Computed values

## α-quartz O2Si, silicon-site hafnium neighboring an oxygen monovacancy, charge -1, spin 1/2, about C1 symmetry, nucleus: O with 2 Si at 1.60 to 1.62 Å, 3.58 Å from the atom with the most spin
HSE06 hybrid DFT results
remark: a lower, rearranged state exists
isotropic ¹⁷O HFCC: -12.1 MHz
uniaxial hyperfine constant b of the oxygen-17 nucleus (A∥ = a + 2b): -1.05 MHz
quadrupolar coupling constant χ of oxygen-17: -5.47 MHz
quadrupole asymmetry parameter: 0.10
local spin population from Voronoi analysis: 0.032 electrons
integrated s spin density inside the atomic PAW sphere: 0.001 electrons